We ran DFT (r2SCAN) on Li2MnSnO4 in No. 7 and found that its frequency of the softest optical mode at the Brillouin-zone center is 88 1/cm.